Q: What does HSE06 give for cubic CuPt [Pm-3m, #221]?
A: The theoretical bandgap energy is 0.00 eV.

Task: estimate the HSE06 result for PbSc2RuO6 [R3] (-1% biaxial strain in the (0001) plane) (remark: doubtful).
Answer: theoretical bandgap energy 1.42 eV

Task: estimate the v2-sregTM result for SrCaSeTe [R3m].
Answer: theoretical bandgap energy 1.84 eV

Q: What does HSE06 give for Sn2HfSiO6 [R3]?
A: The theoretical bandgap energy is 2.85 eV.

Q: What does HISS+SOC give for monoclinic CdCu₂GeS₂Se₂ [C2, #5]?
A: The theoretical bandgap energy is 1.82 eV.

Q: What does HSE06 give for hexagonal In₂RhMg₆ [P-62m, #189]?
A: The theoretical bandgap energy is 0.00 eV.

Task: estimate the WC result for Nb2BSb [P63/mmc] (on the lattice of Nb2BAs).
Answer: theoretical bandgap energy 0.00 eV

Q: What does HSE06 give for trigonal Al₂GaSc₃N₆ [P-3m1, #164]?
A: The theoretical bandgap energy is 2.12 eV.

Q: What does LAK give for tetragonal In₂AlMg [I-4m2, #119] (biaxial ε_∥ = -1.5%, (001) plane)?
A: The theoretical bandgap energy is 0.00 eV.

Q: What does HSE06 give for CsRb3Sr2Ca2As4 [Fmm2] (at 1 GPa)?
A: The theoretical bandgap energy is 1.86 eV.

Task: estimate the r2SCAN result for TiWTaC3 [P3m1].
Answer: theoretical bandgap energy 0.00 eV

Task: estimate the HSE06 result for cubic AgPtMo₆ [Pm-3, #200].
Answer: theoretical bandgap energy 0.00 eV